| Compound | Symmetry | System | Functional | Mean distance to the nearest neighbour [Å] | Mean distance from the Cd site to its 5 nearest neighbours [Å] |
|---|---|---|---|---|---|
| CdSn$_{4}$S$_{2}$Te$_{3}$ | I4mm, #107 | using the PbSn$_{4}$S$_{2}$Te$_{3}$ cell parameters | DFT (r2SCAN) | 2.862 | 3.068 |